DFT results

With r2SCAN, we obtain for potassium rubidium manganese fluoride (KRbMnF₅) (Pmmm) a magnetic moment of 0.50 μB/atom.
Calculations on intermetallic Fe₁₃Ir₃ (P4/mmm) with HSE06 yield a magnetic moment of 2.54 μB/atom.
Calculations on intermetallic TaCoNiTi (F4̄3m) with MS2 yield a magnetic moment of 0.86 μB/atom.
With mBJ, we obtain for Na3Mn2BiO6 (C2) (+2.25% biaxial strain in the (001) plane) a magnetic moment of 0.00 μB/atom.
With PBEsol, we obtain for manganese gallium germanide (Mn₆GaGe) (P4/mmm) (+1% isotropic strain within the (100) plane) a magnetic moment of 0.27 μB/atom.
Calculations on intermetallic Fe₃PtNi₄ (C2/m) with LDA+SOC yield a magnetic moment of 1.32 μB/atom.
With r2SCAN0, we obtain for chromium nickel fluoride (CrNiF₆) (R3̄) (-1% isotropic strain within the (0001) plane) a magnetic moment of 0.00 μB/atom.
With rVV10, we obtain for TiBr₂Cl (Ama2) a magnetic moment of 0.06 μB/atom.
Calculations on copper cobalt oxide (Cu₂CoO₃) (Pmmn) with HSE06 (remark: doubtful) yield a magnetic moment of 0.17 μB/atom.
Calculations on FeAg2CuO4 (P2/m) (+6.75% shear strain between [010] and [001]) with r2SCAN-L yield a magnetic moment of 0.24 μB/atom.
Calculations on C12H14MnN4O14 (P-1) (at 0.5 GPa) with rVV10 yield a magnetic moment of 0.11 μB/atom.
Calculations on FeCoPt2Ni4 (P-4m2) with r2SCAN yield a magnetic moment of 1.10 μB/atom.
Calculations on distrontium iridium tetroxide (P4/mmm) (-2% isotropic strain within the (100) plane) with HLE16 yield a magnetic moment of 0.00 μB/atom. Measurements on unstrained Sr2IrO4 (I41/acd) find a saturation moment per atom of 0.0071 μB (polycrystal, 5 K, weak ferromagnet, value at 70 kOe, magnetometry).
Calculations on beta-oxygen (R3̄m) with PBEsol+D3(BJ) yield a magnetic moment of 1.00 μB/atom.
With r2SCAN50, we obtain for SrPbLa2CoTe2O12 (R3) a magnetic moment of 0.16 μB/atom.
Calculations on intermetallic Co₂RuAl₄ (R3m) with PBEsol yield a magnetic moment of 0.09 μB/atom.
Calculations on MgCrBr6 (R-3) with PBEsol yield a magnetic moment of 0.25 μB/atom.
With PBEsol, we obtain for uranium osmium carbide (U₂OsC₂) (I4/mmm) (+1.2% isotropic strain within the (001) plane) a magnetic moment of 0.02 μB/atom.
With BEEF-vdW, we obtain for Mn3P (I-4) (remark: doubtful) a magnetic moment of 0.23 μB/atom.
Calculations on triiron boride (Pnma) (ε = +1.5% along [001], all other strain components zero) with HSE06 yield a magnetic moment of 2.01 μB/atom.
With PBEsol, we obtain for nickel molybdenum fluoride (NiMoF₆) (R3̄) (+1.2% strain applied along the [0001] axis) a magnetic moment of 0.00 μB/atom.
Calculations on Mn₃Sn₂S₃Se₂ (R3m) (at the lattice parameters of Sn₂Cd₃S₃Se₂) with r2SCAN yield a magnetic moment of 1.48 μB/atom.
With HSE06+D3(BJ), we obtain for 1T-VTe2 (P-3m1) (spins alternating (0001) planes) a magnetic moment of 0.00 μB/atom.
Calculations on NiGaSi2O6 (R3) with TM yield a magnetic moment of 0.11 μB/atom.